At the transition-state theory on optB88-vdW//r2SCAN+rVV10 level, the reaction MoO2Cl2 → MoO2Cl* + Cl* at a full inhibitor layer of aniline (bound by aniline + OH* → C6H6N* + H2O; 4.3 per nm²) on non-crystalline InGaZnO₄ with 6.9 surface OH groups per square nanometer (1.16 nm² cell, gas at 10 Pa) (remark: not checked against measurements; an unconfirmed saddle; one patch of a glass that a learned potential made; the product can fall back, so it assumes a further step that takes 1 s; the slab has a lower form; with estimated vibrations) shows a common logarithm of the net per-site reaction rate in s⁻¹ at 250 °C, competition from other reactions ignored of -7.5, a common logarithm of the net per-site reaction rate in s⁻¹ at 400 °C, competition from other reactions ignored of -8.8 and a common logarithm of the net per-site reaction rate in s⁻¹ at 550 °C, competition from other reactions ignored of -9.5.